Computed values

Within CHGNet 0.3.0 (machine-learned potential), NbPt2 [Immm] (+3% uniaxial strain along [010]) is found to have an E(ε) − E(0) of 0.632 meV atom⁻¹ and an axial stress under uniaxial loading (tensile positive) of 0.549 GPa.
CaAu2GaGe [I4mm] was studied in LDA, where its ΔHf equals -0.55 eV/atom.
half-Heusler TaRhSn (+1.5% biaxial strain parallel to (001)) was studied in GGA-PBEsol, where its E(ε) − E(0) equals 6.979 meV atom⁻¹ and its average in-plane stress (tensile positive) equals 3.972 GPa.
LaAuZn2 [R3m] was studied in rSCAN, where its theoretical E_gap equals 0.00 eV.
Within r²SCAN, TaPd2 [Immm] (+2.4% biaxial strain parallel to (001)) is found to have a lowest zone-center optical phonon frequency (negative if imaginary) of 106.0 cm^-1.
Within HSE03+SOC, HfGe2 [Cmcm] (+2% uniaxial strain along [001]) is found to have a density of electronic states g(E) within roughly 0.2 eV on either side of the Fermi level of 0.270 states/eV per atom.
chalcopyrite ZnGeN2 was studied in GGA-PBEsol, where its effective mass of electrons equals 0.17 mₑ.
Au4In3 [I4/mmm] was studied in r²SCAN (remark: without LO-TO splitting), where its highest-frequency Γ mode without LO–TO splitting equals 186 cm^-1.
La2PdSi3 [Pmm2] (+2% biaxial strain parallel to (001)) was studied in PET-MAD-S 1.6 (machine-learned potential) (remark: without LO-TO splitting), where its highest-frequency Γ mode without LO–TO splitting equals 381 cm^-1.
In3GaP4 [Pmm2] was studied in r²SCAN+D4, where its ΔHf equals -0.39 eV/atom.
inverse Heusler Ti2CoSi was studied in LDA, where its atomic volume equals 12.7 Å³/atom.
Within PET-MAD-S 1.6 (machine-learned potential), MgHgZnSe3 [P3m1] is found to have an atomic volume of 26.2 Å³/atom.